Calculated properties

According to r²SCAN+rVV10, triclinic TiCa4N4 (P-1, #2) has a net magnetization of 0.00 μB per atom.

At the DFT-r2SCAN level, the (100) surface of Cu2ZnIn2S5 (Cm) (remark: may be polar) shows a γ_surf of 0.68 J m-2.

At the r²SCAN+rVV10 level, orthorhombic ZnAuSr2 (Amm2, #38) shows a shear modulus of elasticity of 14 GPa and an elastic modulus (E) of 37 GPa.

According to DFT-r2SCAN, monoclinic Pt4La5 (C2/m, #12) has an atomic volume of 30.2 Å³/atom.